{"formula": "tetragonal cesium magnesium bromide Cs₂MgBr₄(100) surface", "sg": "I4/mmm", "case": "thickness t = 13.4 Å", "xc": "LDA", "ionization energy [eV]": 5.71}
{"formula": "hexagonal NbPtCu intermetallic", "sg": "P6̄m2", "case": "(112̄0) surface, thickness t = 4.3 Å", "xc": "LDA", "work function [eV]": 4.95}
{"formula": "orthorhombic Nb₁₄WRh intermetallic", "sg": "Cmmm", "case": "v(Nb)⁰ (site 4 of 6), 32-atom supercell, referenced to the pure elements", "xc": "r2SCAN", "defect formation energy [eV]": 3.43}
{"formula": "tetragonal cadmium selenide CdSe(001) surface", "sg": "P4₂/mnm", "case": "thickness t = 8.6 Å", "experiment": "bulk CdSe (P63mc): band gap = 1.7 eV (bulk)", "xc": "r2SCAN", "theoretical smallest direct gap [eV]": 1.943}
{"formula": "monoclinic NbSn₂TeS₃Se₂", "sg": "Cm", "xc": "r2SCAN", "density of states within about 0.4 eV of the Fermi level [states/eV per atom]": 0.252}
{"formula": "Co2Cu5", "sg": "C2/m", "case": "(100) surface, 12.3 Å film", "xc": "r2SCAN", "surface energy [J/m2]": 1.96}
{"formula": "hexagonal vanadium telluride VTe₂", "sg": "P6̄m2", "case": "Va(Te)⁰ (site 1 of 4), 36-atom supercell", "xc": "rVV10", "density of states within about 0.4 eV of the Fermi level [states/eV per atom]": 0.614, "spin polarisation near the Fermi level [%]": -1.22, "net spin moment of the cell [μB]": 13.23, "largest spin moment on one atom [μB]": 1.748}
{"formula": "trigonal Mg₆PtAg₂ intermetallic", "sg": "P3̄m1", "case": "(101̄0) surface, thickness t = 12.2 Å", "xc": "MS-PBEl", "remark": "doubtful", "density of states within about 0.2 eV of the Fermi level [states/eV per atom]": 0.307}
{"formula": "LaIrNi2", "sg": "R3m", "case": "(11-20) surface, 4.2 Å film", "xc": "r2SCAN", "density of states within about 0.2 eV of the Fermi level [states/eV per atom]": 1.176}
{"formula": "tetragonal Ti₅Ru₄Ga intermetallic", "sg": "P4/mmm", "case": "Ru(Ga)⁰, 40-atom supercell", "xc": "r2SCAN", "density of states within about 0.4 eV of the Fermi level [states/eV per atom]": 0.431}
{"formula": "tetragonal indium gallium aluminum phosphide InGaAl₂P₄", "sg": "I4̄2m", "case": "Ga(Al)⁰, 40-atom supercell", "xc": "r2SCANh", "theoretical widest gap near the Fermi level [eV]": 2.429, "theoretical gap between filled and empty levels [eV]": 2.429}
{"formula": "rhombohedral nickel rhodium fluoride NiRhF₆", "sg": "R3̄", "xc": "r2SCAN+rVV10", "largest spin moment on one atom [μB]": 1.792}
{"formula": "tetragonal MnCoZn₂ intermetallic", "sg": "I4/mmm", "case": "(100) surface, thickness t = 7.3 Å", "xc": "LDA", "work function [eV]": 3.94}
{"formula": "monoclinic gold cobalt sulfide AuCoS₂", "sg": "P2/c", "xc": "HSEsol", "theoretical band gap [eV]": 0.70}
{"formula": "tetragonal indium gallium antimonide In₃Ga₅Sb₈", "sg": "P4̄m2", "case": "Cd(In) (site 2 of 2), sublattice concentration 1/6", "xc": "rev-vdW-DF2", "theoretical gap between filled and empty levels [eV]": 0.000}
{"formula": "WPt3Cu2", "sg": "P4/mmm", "xc": "r2SCAN", "volume [Å³/atom]": 14.1}
{"formula": "monoclinic lanthanum yttrium oxide LaYO₃", "sg": "C2/m", "xc": "LDA", "hole mass (harmonic mean over directions) [m_e]": 1.917}
{"formula": "scheelite-type YVO₄", "case": "P(O), sublattice concentration 1/16", "experiment": "undoped YVO4 (I41/amd): band gap = 3.8 eV", "xc": "HSEsol", "remark": "doubtful: the cell isn't fully relaxed", "theoretical widest gap near the Fermi level [eV]": 1.451, "theoretical gap between filled and empty levels [eV]": 1.451, "net spin moment of the cell [μB]": 1, "largest spin moment on one atom [μB]": 0.366}
{"formula": "tetragonal cadmium mercury sulfide CdHg₂S₃(100) surface", "sg": "I4̄m2", "case": "thickness t = 8.3 Å", "xc": "HISS+SOC", "theoretical band gap [eV]": 2.17}
{"formula": "monoclinic YCuSTe", "sg": "P2₁/c", "xc": "PBEsol", "energy of formation [eV/atom]": -1.22}
{"formula": "orthorhombic Mg₂Ir₃Zn₃ intermetallic", "sg": "Amm2", "case": "Nᵢ⁰, 24-atom supercell", "xc": "PBEsol", "density of states within about 0.4 eV of the Fermi level [states/eV per atom]": 0.518}
{"formula": "trigonal manganese zinc oxide Mn₂ZnO₆", "sg": "P3̄1m", "xc": "PBEsol", "remark": "without LO-TO splitting", "top optical phonon [cm-1]": 660}
{"formula": "tetragonal Ti₂Ru₃Al intermetallic", "sg": "P4/mmm", "xc": "r2SCAN", "density of states within about 0.2 eV of the Fermi level [states/eV per atom]": 0.378}
{"formula": "orthorhombic FeNi₃ intermetallic", "sg": "Fmmm", "experiment": "Fe0.25Ni0.75 (Pm-3m): saturation moment per atom = 1.22 μB (single crystal, 300 K, atomically ordered, volume magnetization)", "xc": "HSE06", "net moment [μB/atom]": 1.42}
{"formula": "Nb9Ni2Pt16", "sg": "C2/m", "case": "middle pair", "xc": "r2SCAN+SOC", "remark": "doubtful: it includes the strain energy of another functional's geometry", "interaction energy of the pair (negative for attraction) [eV]": -0.049}
{"formula": "SrNi₂In₂ intermetallic", "case": "thin (001)-oriented layer, ≈10-Å-thick layer with the outermost In substituted by Al, indices in the ordered crystal's lattice basis", "xc": "r2SCAN", "theoretical band gap [eV]": 0.00}
{"formula": "hexagonal zirconium cobalt carbide ZrCoC(101̄0) surface", "sg": "P6̄2m", "case": "thickness t = 20.6 Å", "xc": "r2SCAN", "work function [eV]": 3.31}
{"formula": "cubic cesium silver iron chloride Cs₂AgFeCl₆(110) surface", "sg": "Fm3̄m", "case": "thickness t = 14.3 Å", "xc": "PBEsol", "remark": "not the ground state", "work function [eV]": 5.64}
{"formula": "tetragonal cobalt nickel silicide Co₃Ni₂Si₅(110) surface", "sg": "P4/mmm", "case": "thickness t = 5.9 Å", "xc": "LDA", "work function [eV]": 5.08}
{"formula": "Hf3RhCoCuAl3", "sg": "P-6", "case": "neutral Al-on-Hf antisite, 27-atom cell", "xc": "MS0", "density of states within about 0.4 eV of the Fermi level [states/eV per atom]": 0.426}
{"formula": "Hf4IrAs", "sg": "P4/mcc", "xc": "PBEsol", "remark": "without LO-TO splitting", "top optical phonon [cm-1]": 241}
{"formula": "YSc4Pd5", "sg": "P4/mmm", "case": "Au substituting for Pd (site 2 of 3), 1 in 20", "xc": "r2SCAN", "density of states within about 0.4 eV of the Fermi level [states/eV per atom]": 0.614}